| Crystal | Symmetry | Case | Functional | Calculated bandgap [eV] |
|---|---|---|---|---|
| HfIn2 | - | slab model of the (010) surface, about 14 Å thick, with aluminum in place of the outermost indium | HISS | 0.00 |
| CsCaSbBr6 | P312, no. 149 | - | HSE06 | 3.87 |
| Fe4PtNi3 | R3m, no. 160 | - | GGA-PBEsol | 0.00 |
| GaSBr | Pmn21 | sheet, 2 layers | TASK | 3.64 |
| La2AgSi(010) surface | P2_1/m, no. 11 | t_film = 6.6 Å | GGA-PBEsol | 0.00 |
| Ag5Cu3(100) surface | C2/m, no. 12 | t_film = 9.0 Å | LDA | 0.00 |
| Sr2CaAg6 | - | slab model of the (10-10) surface, ~7 Å thick ({11-20} of the parent hexagonal lattice), outermost Ag replaced by Cu | GGA-PBEsol | 0.00 |
| ordered ZnS0.2Te0.8 | Imm2, no. 44 | - | HSE06 | 1.87 |